r2SCAN+rVV10 gives monoclinic InPO4 (space group P21/c) a magnetic moment of 0.0 μ_B/atom.

HSE06 gives NaNbN2 (space group P2/c) a magnetic moment of 0.0 μ_B/atom.

r2SCAN predicts that Nb7Ge2C6 (space group R-3m) has a magnetic moment of 0.0 μ_B/atom.

r2SCAN predicts that hexagonal LaPt2B (lanthanum platinum boride) (space group P6222) has a magnetic moment of 0.0 μ_B/atom.

r2SCAN predicts that InCr2Ti3N4 (space group P63/mmc) has a magnetic moment of 0.0 μ_B/atom.

r2SCAN+rVV10 predicts that cubic Na4Si3B3O12I (space group P-43n) has a magnetic moment of 0.0 μ_B/atom.

r2SCAN+U gives monoclinic Na11V4O16 (sodium vanadium oxide) (space group Pm) (remark: the magnetic order is undecided) a magnetic moment of 0.0 μ_B/atom.

r2SCAN predicts that monoclinic Be2AlSi2N5 (space group P21) has a magnetic moment of 0.0 μ_B/atom.

r2SCAN gives orthorhombic KCuHfSe3 (potassium copper hafnium selenide) (space group Cmcm) a magnetic moment of 0.0 μ_B/atom.

r2SCAN+rVV10 gives tetragonal RaTiO3 (radium titanium oxide) (space group P4mm) a magnetic moment of 0.0 μ_B/atom.

r2SCAN gives tetragonal Zr2CuSi2PSe (space group P4/nmm) a magnetic moment of 0.0 μ_B/atom.

r2SCAN gives monoclinic Nb-Mo-Pd-Hg compound Nb4Mo4PdHg3 (space group C2/m) a magnetic moment of 0.0 μ_B/atom.

r2SCAN predicts that tetragonal Hf-Ru-Sn compound Hf3Ru2Sn2 (space group I4/mmm) has a magnetic moment of 0.0 μ_B/atom.

r2SCAN+rVV10 predicts that orthorhombic RbPrF4 (rubidium praseodymium fluoride) (space group Pnma) (remark: 4f moments left out) has a magnetic moment of 0.0 μ_B/atom.

r2SCAN predicts that Pt3Sn2 (space group Ibam) has a magnetic moment of 0.0 μ_B/atom.

r2SCAN gives orthorhombic ZnBe4Te5 (zinc beryllium telluride) (space group Cmc21) a magnetic moment of 0.0 μ_B/atom.

r2SCAN predicts that tetragonal SrRu2O8 (strontium ruthenium oxide) (space group I-4) has a magnetic moment of 0.2 μ_B/atom.

r2SCAN predicts that cubic Ni-Pt-Pb compound Ni7Pt24Pb (space group Pm-3m) (remark: the magnetic order is undecided) has a magnetic moment of 0.2 μ_B/atom.

r2SCAN predicts that tetragonal RbV18S4 (rubidium vanadium sulfide) (space group P4/mmm) (remark: the magnetic order is undecided) has a magnetic moment of 0.0 μ_B/atom.

r2SCAN gives monoclinic Tl3Ru4O14 (thallium ruthenium oxide) (space group C2) (remark: the magnetic order is undecided) a magnetic moment of 0.0 μ_B/atom.

r2SCAN predicts that tetragonal Cs-Li-Au compound CsLi2Au4 (space group P4/mmm) has a magnetic moment of 0.0 μ_B/atom.

r2SCAN gives hexagonal Sc2Zr3Pb2B8 (scandium zirconium lead boride) (space group P-6m2) a magnetic moment of 0.0 μ_B/atom.

r2SCAN predicts that K16Mo7O29 (space group Pm) has a magnetic moment of 0.0 μ_B/atom.

r2SCAN predicts that cubic Tl3TaS4 (thallium tantalum sulfide) (space group I-43m) has a magnetic moment of 0.0 μ_B/atom.

r2SCAN+rVV10 predicts that orthorhombic SO2F2 (space group Fmm2) has a magnetic moment of 0.0 μ_B/atom.

r2SCAN+rVV10 gives rhombohedral GeSbTe3 (space group R-3) a magnetic moment of 0.0 μ_B/atom.

r2SCAN gives tetragonal Ni-Pd-Pt compound NiPd2Pt2 (space group P4/mmm) a magnetic moment of 0.5 μ_B/atom.

r2SCAN predicts that In2MoO6 (space group P321) has a magnetic moment of 0.0 μ_B/atom.

r2SCAN predicts that orthorhombic BaSr2Sc6Zr6Sb6S3 (space group Immm) has a magnetic moment of 0.0 μ_B/atom.

r2SCAN gives Lu6Os6Ga17 (space group Fm-3m) a magnetic moment of 0.0 μ_B/atom.

r2SCAN+rVV10 gives trigonal Y2Sn2Se5 (yttrium tin selenide) (space group P-3m1) a magnetic moment of 0.0 μ_B/atom.

r2SCAN gives CsTa2WTeSe3S2 (space group Cm) a magnetic moment of 0.0 μ_B/atom.